gaseous InCl2(OEt), name: dichloro(ethoxo)indium | ωB97M-V//ωB97X-D3(BJ) | O(2p) character of the hole left by vertical ionisation: 73 % | C(2p) character of the hole left by vertical ionisation: 12 % | H(1s) character of the hole left by vertical ionisation: 8 % | RMS radius of the orbital vacated by vertical ionization: 1.4 Å